Experiment gives InAs (F-43m) a defect level above the valence band of 14 meV (for Ge, acceptor, As site). Experiment gives InAs (zincblende, F-43m) a defect level above the valence band of 0.014 eV (for Ge, shallow acceptor). We ran r2SCAN+rVV10 with HSE06 band edges on a Ge-on-As substitution (Ge_As) in ZB InAs and found that its transition level above valence band (0/-1) is 0.12 eV and its transition level below conduction band (0/-1) is 0.31 eV.